## Co-Cu compound CoCu (space group Pm-3m), on the lattice of CoPd
LDA results
electronic DOS in a window of about ±0.2 eV centered on the Fermi energy: 1.233 states/eV per atom
average vF: 2.597 10⁵ m/s
spin polarisation near the Fermi level: -71.94 %
largest local spin magnetic moment μ_spin: 1.566 μ_B

## Pt-Al compound Pt3Al (space group Pm-3m), +1.6% biaxial strain in the (001) plane
r²SCAN results
electronic DOS in a window of about ±0.2 eV centered on the Fermi energy: 0.666 states/eV per atom
average vF: 3.913 10⁵ m/s
average of the two in-plane principal stresses (tension taken as positive): 4.792 GPa

## Nb-W compound NbW3 (space group Cmmm)
PBEsol results
electronic DOS in a window of about ±0.2 eV centered on the Fermi energy: 0.398 states/eV per atom
average vF: 7.469 10⁵ m/s

## cobalt zirconium tin hydride Co2ZrSnH6 (space group Amm2), spins ferromagnetic
r²SCAN results
electronic DOS in a window of about ±0.2 eV centered on the Fermi energy: 0.159 states/eV per atom
spin polarisation near the Fermi level: 38.14 %

## Co-Ru compound CoRu (space group P4/mmm)
PBE results
electronic DOS in a window of about ±0.2 eV centered on the Fermi energy: 1.437 states/eV per atom
average vF: 3.943 10⁵ m/s
spin polarisation near the Fermi level: 6.80 %
largest local spin magnetic moment μ_spin: 0.628 μ_B

## TaNbS3Se (space group P3m1)
vdW-DF results
electronic DOS in a window of about ±0.2 eV centered on the Fermi energy: 0.885 states/eV per atom

## Ir-Sn compound IrSn2 (space group Fm-3m), at 1 GPa
optB88-vdW results
electronic DOS in a window of about ±0.2 eV centered on the Fermi energy: 0.468 states/eV per atom
average vF: 7.165 10⁵ m/s

## rock-salt MoN, on the lattice of TiN
PBE results
electronic DOS in a window of about ±0.2 eV centered on the Fermi energy: 0.771 states/eV per atom
average vF: 6.480 10⁵ m/s

## niobium zirconium oxide Nb2ZrO6 (space group Immm), -0.75% biaxial strain in the (001) plane
PBE results
electronic DOS in a window of about ±0.2 eV centered on the Fermi energy: 1.003 states/eV per atom
strain energy per atom: 1.423 meV atom⁻¹
average of the two in-plane principal stresses (tension taken as positive): -2.712 GPa

## Fe-Co-In-Al compound Fe2Co4InAl (space group R-3m)
WC results
remark: doubtful
electronic DOS in a window of about ±0.2 eV centered on the Fermi energy: 0.314 states/eV per atom
spin polarisation near the Fermi level: 38.93 %

## Mn-Co-Pd-Ni compound MnCoPd3Ni3 (space group P-4m2)
PBEsol results
remark: not the ground state
electronic DOS in a window of about ±0.2 eV centered on the Fermi energy: 1.409 states/eV per atom
spin polarisation near the Fermi level: -65.42 %
largest local spin magnetic moment μ_spin: 3.204 μ_B

## tin bismuth bromide SnBiBr (space group P3m1), at 1 GPa
TPSS results
electronic DOS in a window of about ±0.2 eV centered on the Fermi energy: 0.415 states/eV per atom
average vF: 8.253 10⁵ m/s

## Ni3In2S2 (space group R-3m), +1.5% uniaxial strain along [0001]
PBE results
electronic DOS in a window of about ±0.2 eV centered on the Fermi energy: 0.504 states/eV per atom
strain energy per atom: 1.125 meV atom⁻¹
uniaxial stress (+ tensile, − compressive): 1.466 GPa

## Ge3SiC2 (space group P3m1), at 1 GPa
GFN1-xTB (tight binding) results
electronic DOS in a window of about ±0.2 eV centered on the Fermi energy: 0.319 states/eV per atom

## Ti6BSi2 (space group P-62m)
revPBE results
electronic DOS in a window of about ±0.2 eV centered on the Fermi energy: 0.656 states/eV per atom

## Co-Ag compound CoAg (space group P4/mmm), on the lattice of CoPt
WC results
electronic DOS in a window of about ±0.2 eV centered on the Fermi energy: 1.115 states/eV per atom
spin polarisation near the Fermi level: -74.57 %
largest local spin magnetic moment μ_spin: 1.679 μ_B